First-principles data

KFeTe₂ [C2/m] | DFT (r2SCAN) | formation energy: -0.6 eV per atom
CoC₄N₃ [C2/m] | r2SCAN+rVV10 | formation energy: 0.5 eV per atom
AcSn₂Br₇ [P2₁/m] | r2SCAN+rVV10 | formation energy: -1.4 eV per atom
Mg₂OsH₆ [Fm-3m] | DFT (r2SCAN) | formation energy: -0.4 eV per atom